Calculated properties

Calculations on Fe6CoNi2Si3 (space group Imm2) with HSE12 yield a density of states within about 0.4 eV of the Fermi level of 0.251 states/eV per atom, a spin polarisation near the Fermi level of -1.48 % and a largest spin moment on one atom of 3.214 μB. With r2SCAN+D3(BJ), we obtain for 1T-palladium diselenide a density of states within about 0.4 eV of the Fermi level of 0.371 states/eV per atom. Calculations on AgPt (space group P4/nmm, No. 129) (m/n superlattice, m = 2, n = 2) with MS-B86bl yield a density of states within about 0.4 eV of the Fermi level of 0.797 states/eV per atom. Calculations on HfZrSn2Te8 (space group I-4m2) with r2SCAN+SOC yield a density of states within about 0.4 eV of the Fermi level of 0.338 states/eV per atom. With LDA, we obtain for TiPdSi (space group P-6m2, No. 187) (same cell size and shape as ScPdSi) a density of states within about 0.4 eV of the Fermi level of 0.690 states/eV per atom. With HSE12, we obtain for L12 FePt3 (space group Pm-3m) (remark: not the ground state) a density of states within about 0.4 eV of the Fermi level of 0.274 states/eV per atom, a spin polarisation near the Fermi level of -21.82 % and a largest spin moment on one atom of 3.942 μB. Experiment gives it an ordered moment of 3.3 μB (Cu3Au type, for Fe, atomically ordered, neutron diffraction). Calculations on CaLaZn (space group Cm, No. 8) with r2SCAN yield a density of states within about 0.4 eV of the Fermi level of 0.914 states/eV per atom. Calculations on Nb3SeTe8 (space group C2/m, No. 12) ([100]–[010] shear strain: +1.12%) with HSE06+D3(BJ) yield a density of states within about 0.4 eV of the Fermi level of 0.442 states/eV per atom, an energy relative to the unstrained cell of 0.240 meV/atom and a shear stress of 0.269 GPa. With MS0, we obtain for TaRu3AlZn (space group I4/mmm, No. 139) a density of states within about 0.4 eV of the Fermi level of 0.599 states/eV per atom. Calculations on HfS (space group P63/mmc) with HSE06 yield a density of states within about 0.4 eV of the Fermi level of 0.258 states/eV per atom. With PBEsol, we obtain for Hf2PdSb3 (space group P-4m2, No. 115) a density of states within about 0.4 eV of the Fermi level of 0.527 states/eV per atom and a highest zone-centre vibration of the computed cell of 193.4 cm⁻¹. With PBEsol+SOC, we obtain for V2Cu3Pd3 (space group C222) (remark: not the ground state) a density of states within about 0.4 eV of the Fermi level of 0.951 states/eV per atom, a largest spin moment on one atom of 0.887 μB and a largest orbital moment on one atom, in size of 0.008 μB. Calculations on MnSnNi10 (space group C2/m, No. 12) with optB86b-vdW yield a density of states within about 0.4 eV of the Fermi level of 1.262 states/eV per atom, a spin polarisation near the Fermi level of -26.22 % and a largest spin moment on one atom of 3.257 μB. Calculations on TaNb2W3 (space group P4/mmm) with HSE06 yield a density of states within about 0.4 eV of the Fermi level of 0.612 states/eV per atom. Calculations on GeSn3 (space group Cmme, No. 67) with PBEsol yield a density of states within about 0.4 eV of the Fermi level of 0.173 states/eV per atom and a highest zone-centre vibration of the computed cell of 223.4 cm⁻¹. Calculations on BaSr2ZrAl2O9 (space group P-3m1, No. 164) ((0001) in-plane biaxial strain of -1%) with r2SCAN yield a density of states within about 0.4 eV of the Fermi level of 0.617 states/eV per atom, an energy relative to the unstrained cell of 2.406 meV/atom and a mean in-plane stress, positive in tension of -3.158 GPa. Calculations on ZrAuGaSn (space group P-1, No. 2) with PBEsol yield a density of states within about 0.4 eV of the Fermi level of 0.438 states/eV per atom. Calculations on B2 NiMn (space group Pm-3m) with PBEsol yield a density of states within about 0.4 eV of the Fermi level of 0.796 states/eV per atom, a spin polarisation near the Fermi level of -42.35 % and a largest spin moment on one atom of 3.436 μB. With OFR2, we obtain for V4Fe3W (space group Im-3m, No. 229) a density of states within about 0.4 eV of the Fermi level of 0.952 states/eV per atom, a spin polarisation near the Fermi level of 40.46 %, a largest spin moment on one atom of 1.292 μB and an energy of mixing from VW and VFe in the Pm-3m structure of 37.83 meV/atom. Calculations on PtCoCuAl2 (space group Cm, No. 8) with r2SCAN yield a density of states within about 0.4 eV of the Fermi level of 0.646 states/eV per atom and a highest zone-centre vibration of the computed cell of 406.8 cm⁻¹. Calculations on Zr3Hf3Ge2Si (space group P-62m, No. 189) with rMS-RPBEl yield a density of states within about 0.4 eV of the Fermi level of 0.611 states/eV per atom. Calculations on SrCaY4Ag4Au2 (space group Imm2) with optB88-vdW yield a density of states within about 0.4 eV of the Fermi level of 0.696 states/eV per atom. Calculations on LaCu2Zn2 (space group Fmmm) with optB88-vdW yield a density of states within about 0.4 eV of the Fermi level of 0.636 states/eV per atom. Calculations on Sn2PbGeSe8 (space group P2/m, No. 10) ([100]–[010] shear strain: +3%) with SCAN+rVV10 yield a density of states within about 0.4 eV of the Fermi level of 0.500 states/eV per atom. With PBEsol, we obtain for Hf2Co (space group I4/mcm, No. 140) a density of states within about 0.4 eV of the Fermi level of 1.028 states/eV per atom and a highest zone-centre vibration of the computed cell of 239.3 cm⁻¹. With HISS, we obtain for Sc2PN (space group P4/mmm, No. 123) a density of states within about 0.4 eV of the Fermi level of 0.026 states/eV per atom and a highest zone-centre vibration of the computed cell of 475.6 cm⁻¹. With rVV10, we obtain for TaNb6VSe4 (space group I4mm, No. 107) a density of states within about 0.4 eV of the Fermi level of 0.643 states/eV per atom, a shear modulus (Hill average) of 41.11 GPa, a Young's modulus (Hill average) of 104.4 GPa, a highest zone-centre vibration of the computed cell of 263.3 cm⁻¹, an energy of mixing from TaNb3Se2 and Nb3VSe2 in the P4mm structure of 8.234 meV/atom and a Poisson's ratio (Hill average) of 0.270. Calculations on Zr3C2As (space group P63/mmc) with PBEsol yield a density of states within about 0.4 eV of the Fermi level of 0.363 states/eV per atom, a shear modulus (Hill average) of 109.8 GPa, a Young's modulus (Hill average) of 276.3 GPa, an elastic constant C11 of 298.7 GPa, an elastic constant C12 of 127.2 GPa and an elastic constant C13 of 134.2 GPa. With r2SCAN, we obtain for Nb10MnRe (space group I4/mmm, No. 139) a density of states within about 0.4 eV of the Fermi level of 0.922 states/eV per atom, a highest zone-centre vibration of the computed cell of 252.0 cm⁻¹ and an energy of mixing from Nb5Mn and Nb5Re in the P4/mmm structure of 3.807 meV/atom. Calculations on TiMoN2 (space group P312, No. 149) with PBEsol yield a density of states within about 0.4 eV of the Fermi level of 0.326 states/eV per atom, a shear modulus (Hill average) of 223.7 GPa, a Young's modulus (Hill average) of 548.9 GPa, an elastic constant C11 of 538.9 GPa, an elastic constant C12 of 208.7 GPa and an elastic constant C13 of 188.4 GPa. Calculations on cobalt digermanide (CoGe2) (space group Cmce, No. 64) (+3% (100) biaxial strain, out-of-plane dimension fixed) with r2SCAN yield a density of states within about 0.4 eV of the Fermi level of 0.459 states/eV per atom, an energy relative to the unstrained cell of 25.25 meV/atom and a mean in-plane stress, positive in tension of 8.773 GPa. Calculations on Sr4NiPtCu2P4 (space group Imm2, No. 44) (+2% (001) biaxial strain, out-of-plane dimension fixed) with PBEsol (remark: doubtful) yield a density of states within about 0.4 eV of the Fermi level of 0.334 states/eV per atom.